{"compound": "reaction TiF₄(g) + 4/3 Si₃H₈(g) → TiSi₂(s) + 2 SiF₂(g) + 16/3 H₂(g)", "method": "ωB97M-V with measured sublimation enthalpies and rev-vdW-DF2's formation energy of the solid", "remark": "this method missed its lab check", "ΔH_298K for the reaction [eV]": 0.05}
{"compound": "a shorted capacitor of tetragonal (P4mm) BaTiO3 (001) between SrO-ended SrRuO3(001) electrodes", "system": "9 cation planes thick, ending in TiO2, cubic perovskite SrRuO3 strained to fit the film, abrupt single-domain model, polarity named as it started, planes counted from the interface that the polarization points away from", "method": "r²SCAN+rVV10", "remark": "not checked against measurements; the film lost most of its polarization as it relaxed", "out-of-plane polar offset Δz(cation–anion) at cation plane 1 [Å]": 0.03, "out-of-plane polar offset Δz(cation–anion) at cation plane 2 [Å]": 0.00, "out-of-plane polar offset Δz(cation–anion) at cation plane 3 [Å]": 0.01, "out-of-plane polar offset Δz(cation–anion) at cation plane 4 [Å]": 0.01, "out-of-plane polar offset Δz(cation–anion) at cation plane 5 [Å]": 0.01, "out-of-plane polar offset Δz(cation–anion) at cation plane 6 [Å]": 0.01}
{"compound": "pristine AlN(101̄0)", "system": "etch step SF4(g) → 2 F (each on 1 Al) + SF2 (on 1 N) (SF4 breaking its S-F bond), 0.93 nm² surface cell", "method": "r²SCAN+rVV10", "remark": "charges from the smooth valence density", "Σq_Bader (gas-derived atoms, products adsorbed) [e]": -0.68}
{"compound": "the reaction Al(Me-amd)(CH3)* → Al(Me-amd)* + CH3* on Al-terminated θ-CuAl2(001)", "system": "Me-amd: N,N'-dimethylacetamidinate", "method": "r²SCAN+rVV10//rev-vdW-DF2", "remark": "this method puts whole depositions too far uphill", "energy of reaction with all species adsorbed separately [eV]": 0.47}